Calculated properties

| compound | space group | case | theory | remark | surface energy [J/m2] |
|---|---|---|---|---|---|
| Cs3F2Cl | P-3m1 | (10-10) surface, 15.2 Å film | TM | doubtful: it includes the strain energy of another functional's geometry | 0.35 |
| (010)-oriented O5 Ti1 W1 surface | Cm | 7.6 Å thick layer | DFT-PBEsol | - | 0.54 |
| Sr3Cu4Al2 | C2/m | (110) surface, 16.0 Å film | HISS | doubtful: it includes the strain energy of another functional's geometry | 0.94 |
| (100)-oriented Au1 La1 Pd1 Sn2 surface | P4/nmm | 4.6 Å thick layer | DFT-r2SCAN | - | 0.91 |